Calculations on Nd2CrSbO6 (space group I4mm) with r²SCAN (remark: 4f levels left out) yield a calculated k-mesh bandgap (can be wider than the actual bandgap, values under 0.1 eV given as 0) of 1.91 eV.

Calculations on HoCrP2 (space group P4/nmm) with PBE (remark: 4f levels left out) yield a calculated k-mesh bandgap (can be wider than the actual bandgap, values under 0.1 eV given as 0) of 0.00 eV.